[r2SCAN+rVV10] a shorted capacitor of wurtzite Al0.67Sc0.33N (0001) between V-ended VN(111) electrodes, 8 cation planes thick, ordered alloy with zigzag chains of the rarer cation, rock-salt VN strained to fit the film, abrupt single-domain model, at the interface that the polarization points away from (remark: not checked against measurements; an electrode reconstructed): number of contacts from film Sc to electrode V, normalized by interface area = 14.5 per nm², shortest distance from a film scandium atom to an electrode vanadium atom = 2.61 angstrom, average Sc–V contact length (Sc in the film, V in the electrode) = 3.10 angstrom